DFT results

Sr2ZnN2 (strontium zinc nitride) (No. 139) (+2.25% equibiaxial strain in (001), other strain components zero) was studied in PBEsol, where its average electron effective mass equals 0.31 m_e.
MgZn2S3 (magnesium zinc sulfide) (No. 119) was studied in revPBE, where its average electron effective mass equals 0.21 m_e.